Q: What does GGA-PBEsol give for a neutral Cu vacancy (site 2 of 2) in Cu3SiTe4 (I-42m) (32-atom cell, chemical potentials of the pure elements)?
A: The defect formation enthalpy ΔH_f is 0.54 eV.

Q: What does GGA-PBEsol give for a neutral In-on-Cr antisite in CrPd6In (P4/mmm) (32-atom cell, from the pure elements)?
A: The defect formation enthalpy ΔH_f is -1.41 eV.

Q: What does vdW-DF3-opt1 give for a neutral Sc-on-Mg antisite in Mg2Sc3Ni3 (P63/mcm) (32-atom cell, from the pure elements) (remark: doubtful: it includes the strain energy of another functional's geometry)?
A: The defect formation enthalpy ΔH_f is -0.24 eV.

Q: What does OFR2 give for a neutral Si-on-Al antisite in Al4CaIrSi2 (P4/mmm) (32-atom cell, chemical potentials of the pure elements) (remark: doubtful: it includes the strain energy of another functional's geometry)?
A: The defect formation enthalpy ΔH_f is 0.72 eV.

Task: estimate the GGA-PBEsol result for a neutral In-on-Ga antisite in CaGa2In2 (I4/mmm) (25-atom cell, chemical potentials of the pure elements).
Answer: defect formation enthalpy ΔH_f 0.31 eV

Task: estimate the vdW-DF2 result for the neutral Ga self-interstitial in Ga3Sb3Y10 (P-62m) (32-atom cell, chemical potentials of the pure elements) (remark: doubtful: it includes the strain energy of another functional's geometry).
Answer: defect formation enthalpy ΔH_f 0.20 eV

Q: What does r²SCAN give for a neutral Fe vacancy in Cr2FeGaN (P4/mmm) (30-atom cell, chemical potentials of the pure elements) (remark: doubtful: the cell may not be fully relaxed)?
A: The defect formation enthalpy ΔH_f is -0.45 eV.

Q: What does GGA-PBEsol give for a neutral Fe vacancy in Fe2O9Sr3Zr (P-3m1) (45-atom cell, chemical potentials of the pure elements)?
A: The defect formation enthalpy ΔH_f is 5.47 eV.

Q: What does GGA-PBEsol give for a neutral Sb interstitial in In7AlAs3Sb5 (P3m1) (48-atom cell, from the pure elements)?
A: The defect formation enthalpy ΔH_f is 1.92 eV.

Q: What does PET-OMat-S+D3(BJ) (machine-learned potential) give for a neutral Al-on-Sc antisite (site 4 of 4) in Y3Sc4AlN8 (P2) (32-atom cell, from the pure elements)?
A: The defect formation enthalpy ΔH_f is 2.17 eV.

Task: estimate the PET-MAD-S 1.6 (machine-learned potential) result for a neutral Zn-on-Au antisite in AuRbS2Zn (Cmme) (30-atom cell, chemical potentials of the pure elements).
Answer: defect formation enthalpy ΔH_f -0.08 eV

Task: estimate the MACE-MPA-0 (machine-learned potential) result for a neutral P interstitial in In3Ga2Al3P8 (Pm) (32-atom cell, from the pure elements).
Answer: defect formation enthalpy ΔH_f 2.21 eV

Task: estimate the r²SCAN result for a neutral Y-on-Hf antisite in HfN4Y2Zr (P2/m) (32-atom cell, chemical potentials of the pure elements).
Answer: defect formation enthalpy ΔH_f 0.06 eV

Q: What does GGA-PBEsol give for a neutral N vacancy (next to 1 Al, 2 Ga and 1 In) in Al2Ga3InN6 (P2) (24-atom cell, chemical potentials of the pure elements) (remark: doubtful: it relaxed to a cell whose proportions differ from the given one's by over 8%)?
A: The defect formation enthalpy ΔH_f is 3.35 eV.

Q: What does DFT-LDA give for the neutral Sc self-interstitial in SbSc4Te3 (I4/mmm) (32-atom cell, chemical potentials of the pure elements) (remark: doubtful: it includes the strain energy of another functional's geometry)?
A: The defect formation enthalpy ΔH_f is 2.80 eV.

Q: What does r²SCAN+SOC give for a neutral Te vacancy (site 1 of 2) in Sc6Te3SeS2 (C2/m) (36-atom cell, from the pure elements) (remark: doubtful: it includes the strain energy of another functional's geometry)?
A: The defect formation enthalpy ΔH_f is 3.50 eV.

Task: estimate the SevenNet-l3i5 (machine-learned potential) result for a neutral Ta vacancy (site 2 of 3) in NbRu2Ta3W2 (Pmm2) (32-atom cell, chemical potentials of the pure elements).
Answer: defect formation enthalpy ΔH_f 2.64 eV

Q: What does HSE give for neutral Cu in an interstitial position in Al5P2Sb3 (I-4m2) (50-atom cell, chemical potentials of the pure elements) (remark: doubtful: it includes the strain energy of another functional's geometry)?
A: The defect formation enthalpy ΔH_f is 1.63 eV.

Q: What does OFR2 give for a neutral Mo vacancy (site 2 of 2) in Mo3W5 (P4/mmm) (supercell size: 32 atoms, chemical potential limit: Mo-rich) (remark: doubtful: it includes the strain energy of another functional's geometry)?
A: The defect formation enthalpy ΔH_f is 3.71 eV.

Q: What does r²SCAN give for a neutral Na-on-Sr antisite in NaO9Sr2Ta3 (P-3m1) (30-atom cell, chemical potentials of the pure elements)?
A: The defect formation enthalpy ΔH_f is 1.21 eV.

Q: What does DFT-LDA give for a neutral W vacancy (site 1 of 4) in MoTa2W9 (I4/mmm) (24-atom cell, chemical potentials of the pure elements) (remark: doubtful: it includes the strain energy of another functional's geometry)?
A: The defect formation enthalpy ΔH_f is 4.21 eV.

Q: What does GGA-PBEsol give for a neutral S vacancy (4-fold site) in HfInMnS3 (Cmcm) (36-atom cell, chemical potentials of the pure elements) (remark: not the ground state)?
A: The defect formation enthalpy ΔH_f is 3.24 eV.

Q: What does GGA-PBEsol give for a neutral Zn vacancy (site 4 of 5) in MgSSe7Zn7 (Cm) (32-atom cell, chemical potentials of the pure elements) (remark: doubtful)?
A: The defect formation enthalpy ΔH_f is 3.45 eV.

Task: estimate the DFT-LDA result for a neutral Sb vacancy in CoHf3Sb2Zr3 (P-62m) (27-atom cell, chemical potentials of the pure elements) (remark: doubtful: it includes the strain energy of another functional's geometry).
Answer: defect formation enthalpy ΔH_f 4.66 eV

Task: estimate the r²SCAN+D3(BJ) result for a neutral Pd-on-Rh antisite (next to 2 Pd and 10 Rh) in Rh8Pd (I4/mmm) (27-atom cell, Rh-rich).
Answer: defect formation enthalpy ΔH_f -0.06 eV

Task: estimate the GGA-PBEsol result for a neutral Mn vacancy in MnPt2Sc (P4/mmm) (32-atom cell, chemical potentials of the pure elements).
Answer: defect formation enthalpy ΔH_f 0.95 eV

Task: estimate the PET-OMat-S (machine-learned potential) result for a neutral Al vacancy in AlCo7 (Fm-3m) (supercell size: 32 atoms, chemical potential limit: Al-rich).
Answer: defect formation enthalpy ΔH_f 2.58 eV

Task: estimate the GGA-PBEsol result for a neutral K vacancy in KO4S (P-1) (24-atom cell, chemical potentials of the pure elements).
Answer: defect formation enthalpy ΔH_f 5.49 eV

Q: What does HSE give for a neutral La vacancy in La2Cu3MnGe4 (P-4m2) (30-atom cell, from the pure elements) (remark: doubtful: it includes the strain energy of another functional's geometry)?
A: The defect formation enthalpy ΔH_f is 5.13 eV.

Task: estimate the r²SCAN result for a neutral Pt-on-Hf antisite in HfNiPtZn (F-43m) (32-atom cell, chemical potentials of the pure elements).
Answer: defect formation enthalpy ΔH_f 1.75 eV

Q: What does MACE-MPA-0 (machine-learned potential) give for a neutral As vacancy (site 3 of 5) in As5Ga8P3 (R3m) (48-atom cell, chemical potentials of the pure elements)?
A: The defect formation enthalpy ΔH_f is 2.58 eV.

Task: estimate the r²SCAN result for a neutral Pt vacancy (site 3 of 3) in Pt4Th3 (R-3) (supercell size: 28 atoms, chemical potential limit: Th-rich).
Answer: defect formation enthalpy ΔH_f 0.23 eV